{"formula": "Tl2Cd2CuO6", "sg": "I4/mmm", "xc": "SevenNet-l3i5 (machine-learned potential)", "remark": "without LO-TO splitting", "top optical phonon [cm⁻¹]": 806}